First-principles data

We ran r2SCAN + T-matrix and Boltzmann transport on a boron substitutional on gallium in α-gallium oxide (charge +4, B relaxed off the site, no free-carrier scattering, 1e20 defects/cm³, averaged over directions) (remark: this method missed its lab check on dopants that give free carriers; the defect's scattering is probably a little low; rough, as an atom is too loosely held to be harmonic) and found that its LTC at room temperature with the defect modelled solely by changes in interatomic force constants is 9.33 W m⁻¹ K⁻¹.

When substitutional beryllium in cubic diamond (carbon) (charge +1, 3 unpaired electrons, no free-carrier scattering) is calculated with PBEsol (partly with r2SCAN force constants) + T-matrix and Boltzmann transport (remark: the same calculation in r2SCAN missed its lab check on dopants that give free carriers; leaves out scattering by the defect's spin or reorientation; from a small supercell, whose images affect the defect strongly), the lattice thermal conductivity at room temperature for a defect concentration of 1 × 10¹⁷ cm⁻³ is 2310 W m⁻¹ K⁻¹, the phonon thermal conductivity at room temperature and a defect density of 1 × 10¹⁸ cm⁻³ is 2230 W m⁻¹ K⁻¹, the κ_lat(300 K) at a defect concentration of 1×10¹⁹ cm⁻³ is 1770 W m⁻¹ K⁻¹, the κ_L at room temperature with 1 × 10²⁰ defects/cm³ is 880 W m⁻¹ K⁻¹ and the k_L (300 K, defect conc. 1e21 cm⁻³) is 337 W m⁻¹ K⁻¹.

When a chromium substitutional on silicon in 3C-silicon carbide in F-43m, #216 (charge +1, 1 unpaired electron, no free-carrier scattering, 1e20 defects/cm³) is calculated with r2SCAN + T-matrix and Boltzmann transport (remark: this method missed its lab check on dopants that give free carriers; leaves out scattering by the defect's spin or reorientation; may not be converged in the phonon mesh), the κ_L (300 K, defect mass perturbation only) is 341 W m⁻¹ K⁻¹.

When an erbium substitutional on gallium in gallium antimonide-I (neutral, Er relaxed off the site, like an interstitial beside a vacancy, 1e20 defects/cm³) is calculated with PBEsol (partly with r2SCAN force constants) + T-matrix and Boltzmann transport (remark: the same calculation in r2SCAN missed its lab check; from a small supercell, whose images affect the defect strongly; the host's gap nearly or wholly closes in this functional), the κ_L (300 K, defect mass perturbation only) is 19.3 W m⁻¹ K⁻¹ and the LTC at room temperature with the defect modelled solely by changes in interatomic force constants is 9.76 W m⁻¹ K⁻¹.